First-principles data

- IrNiCuAl (F-43m), (1 1 0) facet, 8.2 Å thick layer: rVV10 work function 5.07 eV
- Zr4NbC4, (001) film, about 9 Å thick (on the ordered crystal's own axes), with Si for the outermost C: PBEsol work function 4.52 eV
- Ta5Mo4Pt (P4/mmm), (1 0 1) facet, 9.5 Å thick layer: HISS work function 3.61 eV
- VCo2Si3 (R3m), (11-20) facet, 5.6 Å thick layer: HSE06 work function 4.64 eV